thermal ALD of TaSi2 on Si-terminated TaSi2(10-12) from TaBr5, then SiH4, doses: 10 Pa for 2 s then 100 Pa for 10 s, with 5 s purges; a mean-field microkinetic model on r2SCAN+rVV10//rev-vdW-DF2 (worse than guessing on published processes) (remark: this model missed its lab check; some by-products' volatility is assumed; saturation is unsure, as dense layers rebuild the surface; no growth of TaSi2; that may be false, as this functional puts deposition too far uphill; not yet steady); net per-cycle Si growth at 100 °C: 0.00 atoms/nm²; net per-cycle Ta growth at 100 °C: 0.00 atoms/nm²
thermal ALD of TiSi2 on Si-terminated C49-TiSi2(021) (axes a < c < b) from Ti(N(CH3)2)4, then SiCl4, then H2, doses: 10 Pa for 2 s then 100 Pa for 10 s then 100 Pa for 10 s, with 5 s purges; a mean-field microkinetic model on RPBE//rev-vdW-DF2 (worse than guessing on published processes) (remark: this model missed its lab check; the model has no sink for the precursor's carbon, so any that stays limits growth; no growth of TiSi2; that may be false, as this functional puts deposition too far uphill); net per-cycle Si growth at 100 °C: 0.00 atoms/nm²; net per-cycle Ti growth at 100 °C: 0.00 atoms/nm²; net per-cycle Si growth at 200 °C: 0.00 atoms/nm²; net per-cycle Ti growth at 200 °C: 0.00 atoms/nm²; net per-cycle Si growth at 300 °C: 0.00 atoms/nm²; net per-cycle Ti growth at 300 °C: 0.00 atoms/nm²
thermal ALD sequence of [W((CH3)3CN)2(N(CH3)2)2] and then SiH3Cl for WSi2 growth on (112)-oriented tetragonal WSi2 terminated by silicon, doses: 10 Pa for 2 s then 100 Pa for 10 s, with 5 s purges; a mean-field microkinetic model on rev-vdW-DF2 (worse than guessing on published processes) (remark: this model missed its lab check; growth from the precursor alone may be false; the model has no sink for the precursor's carbon, so any that stays limits growth; saturation is unsure, as dense layers rebuild the surface; no growth of WSi2, with solid Si3N4 favoured; that may be false, as this functional puts deposition too far uphill); net per-cycle Si growth at 100 °C: 0.00 atoms/nm²; net per-cycle W growth at 100 °C: 0.00 atoms/nm²; net per-cycle Si growth at 200 °C: 0.00 atoms/nm²; net per-cycle W growth at 200 °C: 0.00 atoms/nm²; net per-cycle Si growth at 400 °C: 0.00 atoms/nm²; net per-cycle W growth at 400 °C: 0.00 atoms/nm²